With r2SCAN with the gap of HSE06, with independent particles, we obtain for tetragonal barium hafnium titanium oxide (Ba4Hf3TiO12) (P4/mmm, #123) a film's extinction coefficient k at 532 nm of 0.00 and a film's refractive index n at 532 nm of 2.14.
With r2SCAN with the gap of HSE06, with independent particles, we obtain for monoclinic bismuth tantalum oxide (Bi7Ta3O18) (C2/m, #12) a film's extinction coefficient k at 532 nm of 0.00 and a film's refractive index n at 532 nm of 2.43.
Calculations on monoclinic barium indium oxide (BaIn2O4) (P21/c, #14) with r2SCAN with the gap of HSE06, with independent particles yield a film's extinction coefficient k at 532 nm of 0.00 and a film's refractive index n at 532 nm of 2.09.
With r2SCAN with the gap of HSE06, with independent particles, we obtain for triclinic Ba3Si2B6O16 (P-1, #2) a film's extinction coefficient k at 532 nm of 0.00 and a film's refractive index n at 532 nm of 1.69.
With r2SCAN with the gap of HSE06, with independent particles, we obtain for CdTiO3 (Pnma) a film's extinction coefficient k at 532 nm of 0.00 and a film's refractive index n at 532 nm of 2.49.
With r2SCAN with the gap of HSE06, with independent particles, we obtain for orthorhombic Ba3Sb2O (Pbam, #55) a film's extinction coefficient k at 532 nm of 0.35 and a film's refractive index n at 532 nm of 3.16.
With r2SCAN with the gap of HSE06, with independent particles, we obtain for Li2Ti3O7 (P21/m) a film's extinction coefficient k at 532 nm of 0.00 and a film's refractive index n at 532 nm of 2.15.
Calculations on beta-Bi2Ti4O11 with r2SCAN with the gap of HSE06, with independent particles yield a film's extinction coefficient k at 532 nm of 0.00 and a film's refractive index n at 532 nm of 2.47.
Calculations on ilmenite-type ZnTiO3 (R-3) with r2SCAN with the gap of HSE06, with independent particles yield a film's extinction coefficient k at 532 nm of 0.00 and a film's refractive index n at 532 nm of 2.28.
Calculations on tetragonal copper magnesium tin telluride (Cu2MgSnTe4) (I-42m, #121) with r2SCAN with the gap of HSE06, with independent particles yield a film's extinction coefficient k at 532 nm of 0.77 and a film's refractive index n at 532 nm of 2.74.